Simulation summary

Compound & Symmetry & Case & Method & Remark & Emission FWHM at room temperature for electron capture in charge state 0 [eV] \\
\hline
ordered In₀.₂₅Al₀.₇₅As & P4̄3m & Ca-on-In substitution (CaIn), ordered alloy & HSE06 & not converged with the cell's size; not checked against measurements & 0.29 \\